First-principles data

Crystal; Symmetry; System; Method; Volume [Å³/atom]
Ca6N2SbAs; Fm-3m; under biaxial strain of +2.4% in the (110) plane; PET-OMat-S (machine-learned potential); 23.3
VW2CN2; P3m1; -; DFT-PBEsol; 9.7
ZnAl; R-3m; under biaxial strain of +3% in the (0001) plane; DFT-PBE; 16.4
Ga2Al5As7; C2; under biaxial strain of -3% in the (100) plane; GFN1-xTB (tight binding); 21.7
YReOs2Si2; Cmmm; at 4.5 gigapascals; optB86b-vdW; 16.1
SnTiC2; R-3m; at 6 gigapascals; SevenNet-l3i5 (machine-learned potential); 11.5
ordered Mo0.25W0.75; Ama2; -; EAM (force field); 16.6
zinc-blende gallium antimonide; F-43m; under biaxial strain of +0.8% in the (110) plane; PBE+D4; 29.3